Crystal & Symmetry & Case & Functional & Remark & Result \\
\hline
Ti2N2O & P1, No. 1 & point defect V_{N}^0 (site 4 of 6), cell size N_atoms = 30 & HSE06 & - & calculated largest E_g near the Fermi energy 1.774 eV; calculated ε(lowest unoccupied) − ε(highest occupied) 0.000 eV \\
AlBAs2 & R3m & (11-20) surface, 3.7 Å film & r2SCAN & - & mean nearest-neighbour (NN) spacing 2.141 Å; film thickness t from the outermost nuclear positions 2.703 Å; minimum atomic pair distance r_min 1.961 Å \\
Hf3TaS7Se & P3m1, No. 156 & point defect Cl_{S} (site 4 of 7), on 1 of 28 sublattice sites & rVV10 & - & substitutional energy -0.66 eV \\
CsHgFCl2(010) surface & P2_1/m, No. 11 & t_film = 6.7 Å & PBEsol & doubtful: the cells may differ in a second way, such as a distortion that only some of them made, so their differences needn't come from the stated change & ionization potential 6.17 eV \\